orthorhombic ZrCoP [Pnma], electrons as charge carriers | r2SCAN + SOC (remark: The undoped crystal's own electrons and holes change the coefficient by 10 μV/K or more up to 10²⁰ per cm³ at 300 K, up to 10²¹ at 600 K and up to 10²¹ at 900 K, and the second set's often at heavier doping and lower temperature too. Those values hang on the overlap, and on giving electrons and holes the same relaxation time. r2SCAN can close a real gap. HSE06 gives these bands no gap) | Seebeck coefficient S at T = 600 K and doping concentration 1e+18 cm⁻³: -24 uV/K | Seebeck coefficient S at T = 600 K and doping concentration 1e+19 cm⁻³: -25 uV/K | Seebeck coefficient S at T = 600 K and doping concentration 1e+20 cm⁻³: -30 uV/K | Seebeck coefficient S at T = 600 K and doping concentration 1e+21 cm⁻³: -56 uV/K
monoclinic silver thiocyanate, hole carriers | r2SCAN + SOC | Seebeck coefficient S at T = 600 K and doping concentration 1e+18 cm⁻³: 662 uV/K | Seebeck coefficient S at T = 600 K and doping concentration 1e+19 cm⁻³: 464 uV/K | Seebeck coefficient S at T = 600 K and doping concentration 1e+20 cm⁻³: 269 uV/K | Seebeck coefficient S at T = 600 K and doping concentration 1e+21 cm⁻³: 101 uV/K
trigonal GaGeO₃ [P3̄1m], electrons as charge carriers | r2SCAN + SOC | Seebeck coefficient S at T = 600 K and doping concentration 1e+18 cm⁻³: -429 uV/K | Seebeck coefficient S at T = 600 K and doping concentration 1e+19 cm⁻³: -237 uV/K | Seebeck coefficient S at T = 600 K and doping concentration 1e+20 cm⁻³: -84 uV/K
orthorhombic WO₃ (tungsten trioxide) [P2₁2₁2₁], hole carriers | HSE06 + SOC | Seebeck coefficient S at T = 600 K and doping concentration 1e+18 cm⁻³: 794 uV/K | Seebeck coefficient S at T = 600 K and doping concentration 1e+19 cm⁻³: 596 uV/K | Seebeck coefficient S at T = 600 K and doping concentration 1e+20 cm⁻³: 398 uV/K | Seebeck coefficient S at T = 600 K and doping concentration 1e+21 cm⁻³: 209 uV/K
orthorhombic Li₄TiO₄ (lithium orthotitanate) [Cmcm], electrons as charge carriers | HSE06 + SOC (remark: The electrons are so heavy that they may hop rather than move in bands, which the calculation assumes) | Seebeck coefficient S at T = 600 K and doping concentration 1e+18 cm⁻³: -799 uV/K | Seebeck coefficient S at T = 600 K and doping concentration 1e+19 cm⁻³: -601 uV/K | Seebeck coefficient S at T = 600 K and doping concentration 1e+20 cm⁻³: -402 uV/K | Seebeck coefficient S at T = 600 K and doping concentration 1e+21 cm⁻³: -204 uV/K
tetragonal NdZnSbO [P4/nmm], electrons as charge carriers | r2SCAN + SOC (remark: The undoped crystal's own electrons and holes change the coefficient by 10 μV/K or more up to 10¹⁹ per cm³ at 600 K and up to 10¹⁹ at 900 K, and the second set's often at heavier doping and lower temperature too. Those values hang on the gap, and on giving electrons and holes the same relaxation time. r2SCAN usually makes a gap too narrow. In the DFT code and without spin-orbit coupling, HSE06 gives these bands a gap of 0.83 eV) | Seebeck coefficient S at T = 600 K and doping concentration 1e+18 cm⁻³: -146 uV/K | Seebeck coefficient S at T = 600 K and doping concentration 1e+19 cm⁻³: -228 uV/K | Seebeck coefficient S at T = 600 K and doping concentration 1e+20 cm⁻³: -92 uV/K | Seebeck coefficient S at T = 600 K and doping concentration 1e+21 cm⁻³: -62 uV/K
rhombohedral Cd₂TeS [R3m], electrons as charge carriers | HSE06 + SOC | Seebeck coefficient S at T = 600 K and doping concentration 1e+18 cm⁻³: -332 uV/K | Seebeck coefficient S at T = 600 K and doping concentration 1e+19 cm⁻³: -155 uV/K | Seebeck coefficient S at T = 600 K and doping concentration 1e+20 cm⁻³: -52 uV/K
orthorhombic Te₂SO₇ [Pmn2₁], hole carriers | HSE06 + SOC | Seebeck coefficient S at T = 600 K and doping concentration 1e+18 cm⁻³: 690 uV/K | Seebeck coefficient S at T = 600 K and doping concentration 1e+19 cm⁻³: 492 uV/K | Seebeck coefficient S at T = 600 K and doping concentration 1e+20 cm⁻³: 295 uV/K | Seebeck coefficient S at T = 600 K and doping concentration 1e+21 cm⁻³: 109 uV/K
trigonal ScTiSbO₆ [P3̄1c], electrons as charge carriers | r2SCAN + SOC | Seebeck coefficient S at T = 600 K and doping concentration 1e+18 cm⁻³: -777 uV/K | Seebeck coefficient S at T = 600 K and doping concentration 1e+19 cm⁻³: -578 uV/K | Seebeck coefficient S at T = 600 K and doping concentration 1e+20 cm⁻³: -382 uV/K | Seebeck coefficient S at T = 600 K and doping concentration 1e+21 cm⁻³: -196 uV/K
orthorhombic Ag₂SiTe₃ [Cmc2₁], electrons as charge carriers | r2SCAN + SOC (remark: The undoped crystal's own electrons and holes change the coefficient by 10 μV/K or more up to 10¹⁹ per cm³ at 900 K, and the second set's often at heavier doping and lower temperature too. Those values hang on the gap, and on giving electrons and holes the same relaxation time. r2SCAN usually makes a gap too narrow. HSE06 gives these bands a gap of 1.12 eV) | Seebeck coefficient S at T = 600 K and doping concentration 1e+18 cm⁻³: -604 uV/K | Seebeck coefficient S at T = 600 K and doping concentration 1e+19 cm⁻³: -412 uV/K | Seebeck coefficient S at T = 600 K and doping concentration 1e+20 cm⁻³: -236 uV/K | Seebeck coefficient S at T = 600 K and doping concentration 1e+21 cm⁻³: -90 uV/K
Sr3MoO6 [C2/m], electrons | HSE06 + SOC | Seebeck coefficient S at T = 600 K and doping concentration 1e+18 cm⁻³: -676 uV/K | Seebeck coefficient S at T = 600 K and doping concentration 1e+19 cm⁻³: -479 uV/K | Seebeck coefficient S at T = 600 K and doping concentration 1e+20 cm⁻³: -290 uV/K | Seebeck coefficient S at T = 600 K and doping concentration 1e+21 cm⁻³: -138 uV/K
Ca4Hf4O11 [Pm], holes | r2SCAN + SOC (remark: The undoped crystal's own electrons and holes change the coefficient by 10 μV/K or more up to 10¹⁸ per cm³ at 900 K, and the second set's often at heavier doping and lower temperature too. Those values hang on the gap, and on giving electrons and holes the same relaxation time. r2SCAN usually makes a gap too narrow. HSE06 gives these bands a gap of 1.52 eV) | Seebeck coefficient S at T = 600 K and doping concentration 1e+18 cm⁻³: 545 uV/K | Seebeck coefficient S at T = 600 K and doping concentration 1e+19 cm⁻³: 349 uV/K | Seebeck coefficient S at T = 600 K and doping concentration 1e+20 cm⁻³: 171 uV/K | Seebeck coefficient S at T = 600 K and doping concentration 1e+21 cm⁻³: 69 uV/K